vdW-DF2 predicts that trigonal Ga3BN2P2 (space group P3m1) has a ΔEf of -0.2 eV per atom. r²SCAN predicts that tetragonal Bi4Au4Ba (space group I4/m) has a ΔEf of -0.3 eV per atom. LDA gives InAlB2N4 (space group I-42m) a ΔEf of -0.7 eV per atom. PET-OMat-S (machine-learned potential) gives trigonal Fe5S6 (space group P-31c) a ΔEf of -0.4 eV per atom. r²SCAN gives hexagonal SnNiPd (space group P-62m) a ΔEf of -0.3 eV per atom. MACE-MPA-0 (machine-learned potential) predicts that monoclinic Ru2Co3Si5 (space group C2/m) has a ΔEf of -0.5 eV per atom. PET-OMat-S (machine-learned potential) predicts that Lu6ZnIn2 (space group P-62m) has a ΔEf of -0.3 eV per atom. PET-MAD-S 1.6 (machine-learned potential) gives rhombohedral Zn6HgSe7 (space group R3m) a ΔEf of -0.8 eV per atom. PBEsol gives cubic SnInNb6 (space group Pm-3) a ΔEf of -0.1 eV per atom. r²SCAN gives orthorhombic InBiSb2Te6 (space group Imm2) a ΔEf of -0.1 eV per atom. PET-OMat-S (machine-learned potential) predicts that FeRh3Al2 (space group P4/mmm) has a ΔEf of -0.7 eV per atom. r²SCAN gives rhombohedral Zn3Hg2S5 (space group R3m) a ΔEf of -0.6 eV per atom. PBEsol gives Ca2BiI (space group P4/mmm) a ΔEf of -1.2 eV per atom. r²SCAN predicts that monoclinic Pb2Ge3HgTe6 (space group C2/m) has a ΔEf of -0.2 eV per atom. r²SCAN gives AuCu3-type Al3Pu a ΔEf of -0.4 eV per atom. As measured, Al3Pu (phase not stated) has a formation enthalpy of -180.8 kJ/mol. PBEsol predicts that tetragonal Zr2Ca2N5 (space group P4/mmm) has a ΔEf of -0.9 eV per atom. HSE06 predicts that monoclinic SnNaF2Br (space group P21/m) has a ΔEf of -2.1 eV per atom. SevenNet-l3i5 (machine-learned potential) predicts that tetragonal Al6Pd (space group P4/mmm) has a ΔEf of -0.3 eV per atom. SevenNet-0 (machine-learned potential) predicts that cubic YB12 (space group Fm-3m) has a ΔEf of -0.3 eV per atom. HSE06 predicts that orthorhombic AlGa5Co6 (space group Cmmm) (remark: doubtful: it includes the strain energy of another functional's geometry) has a ΔEf of -0.1 eV per atom. HSE06 gives cubic CdUSr2O6 (space group Fm-3m) a ΔEf of -2.7 eV per atom. r²SCAN predicts that trigonal TlAg2CsSe2 (space group P-3m1) has a ΔEf of -0.6 eV per atom. PBEsol predicts that orthorhombic Cr3WV4N4 (space group Amm2) has a ΔEf of -0.8 eV per atom. MS-B86bl predicts that rhombohedral PbCdMg3O6 (space group R3m) (remark: doubtful: it includes the strain energy of another functional's geometry) has a ΔEf of -1.5 eV per atom.